DFT results

[GGA-PBEsol] ordered Sc0.5In0.5N (space group P3m1): wavenumber of the lowest-lying optical phonon at the Brillouin zone centre (negative if imaginary) = 121.9 cm^-1, mean high-frequency relative permittivity = 6.903, static refractive index n(0) averaged over directions = 2.627